With r2SCAN, we obtain for Y₇Al₂Te₂ (yttrium aluminum telluride) (space group Imm2, orthorhombic) a shear modulus G of 31 GPa and an elastic modulus (E) of 80 GPa.